Simulation summary

actinium iron gallium oxide Ac3FeGa2O9 [P-3m1]
functional: r2SCAN+U
energy above the hull (EAH): 10 meV atom⁻¹
density: 9.11 g cm⁻³
formation enthalpy with spin-orbit coupling: -2.968 eV atom⁻¹

Ti-Al compound Ti3Al [I4/mmm]
functional: DFT (r2SCAN)
Ti 3d PDOS per atom integrated over occupied states: 2.9
titanium 3d band centre (filled states only, Fermi level at zero): -1.27 eV
Al 3p PDOS per atom integrated over occupied states: 2.6
aluminum 3p band centre (filled states only, Fermi level at zero): -2.46 eV

Ba-La-Ag-Sn compound BaLa2Ag2Sn2 [R-3m]
functional: DFT (r2SCAN)
N(EF) with SOC: 0.10 per eV per atom

La2IrPt3Ga4 [P-4m2], 193Ir Mössbauer spectrum
functional: DFT (r2SCAN)
Ir Mössbauer isomer shift with respect to iridium metal: -0.23 mm/s

barium platinum bismuth antimonide Ba2Pt4Bi3Sb [P-4m2]
functional: r2SCAN+rVV10
width of the photon-energy range with hyperbolic dispersion: 0.00 eV
mean interband ε″ (800–2500 nm): 26

Zr-Fe-Ru compound Zr2Fe3Ru [P63/mmc]
functional: DFT (r2SCAN)
bulk modulus B0: 154 GPa

Zr3PdPt2Zn2In [Amm2]
functional: DFT (r2SCAN)
elastic shear modulus: 53.2 GPa
Young's modulus: 143 GPa
Poisson's ratio ν: 0.34
density: 10.4 g cm⁻³
hydrostatic bulk modulus: 148 GPa
universal anisotropy factor AU: 0.73

Rb3Y(BO3)2 [P-3m1]
functional: DFT (r2SCAN)
EFG Vzz (Y): 2.70 ×10²¹ V/m²
Y-site field-gradient asymmetry parameter: 0.00
EFG Vzz (B): 2.66 ×10²¹ V/m²
B-site field-gradient asymmetry parameter: 0.00
B quadrupolar coupling constant CQ (absolute value): 2.61 MHz
highest B NQR frequency: 1.31 MHz

Rh-Pd-Pt compound RhPd3Pt2 [P4/mmm]
functional: DFT (r2SCAN)
Rh 4d PDOS per atom integrated over occupied states: 8.1
rhodium 4d band centre (filled states only, Fermi level at zero): -2.64 eV
Pd 4d PDOS per atom integrated over occupied states: 9.2
palladium 4d band centre (filled states only, Fermi level at zero): -2.92 eV
Pt 5d PDOS per atom integrated over occupied states: 9.0
platinum 5d band centre (filled states only, Fermi level at zero): -3.07 eV

MnP2O7 [P63/m]
functional: r2SCAN+U
EFG Vzz (Mn): -0.65 ×10²¹ V/m²
Mn-site field-gradient asymmetry parameter: 0.00
Mn quadrupolar coupling constant CQ (absolute value): 5.16 MHz
highest Mn NQR frequency: 1.55 MHz
EFG Vzz (P): 4.82 ×10²¹ V/m²
P-site field-gradient asymmetry parameter: 0.00

La-Y-Cu-Ga compound La2YCu2Ga2 [R-3m]
functional: DFT (r2SCAN)
La 5d PDOS per atom integrated over occupied states: 2.4
lanthanum 5d band centre (filled states only, Fermi level at zero): -1.60 eV
La 4f PDOS per atom integrated over occupied states: 0.2
lanthanum 4f band centre (filled states only, Fermi level at zero): -0.98 eV
Y 4d PDOS per atom integrated over occupied states: 2.1
yttrium 4d band centre (filled states only, Fermi level at zero): -2.30 eV

HgCoPuO6 [P-31c]
functional: r2SCAN+U
in-plane electron effective mass m*ab: 5.4 m_e
electron effective mass along c: 7.4 m_e